| Compound | System | Theory | Remark | ΔE_FS vs. DB⁰ + H2O(g) [eV] |
|---|---|---|---|---|
| threefold-coordinated Ga atom with one dangling bond and three N neighbours, near the interface between SiO2 and the polar faces of Al0.25Ga0.75N | 0.6 Å into the Al0.25Ga0.75N from interface 1, the metal face, (0001), of Al0.25Ga0.75N against SiO2, total charge 0, reaction: among the atoms of Ga• + H2O, a step that breaks Ga-O and O-H and forms Al-O, Ga-H, Ga-O and Ga-O | HISS | one path at one site in one model; an end point may not be fully relaxed; may include a change elsewhere in the stack; the end is hardly a minimum; the products have a lower arrangement; not checked against measurements | 0.41 |
| dangling bond of Si3≡Si• type near the Si(001)/HfSiO4 interface | 0.5 Å into the Si from interface 2, the lower (001) face of Si against HfSiO4, total charge 0, reaction: Si• + H2O → Si-OH + H | LC-ωPBE | one path at one site in one model; the released atom ends up bonded, not free; an end point may not be fully relaxed; not checked against measurements | -0.26 |